DFT results

Q: What does DFT (PBEsol) give for LiFeSe₂ in R-3m, No. 166?
A: The formation enthalpy is -0.55 eV atom⁻¹.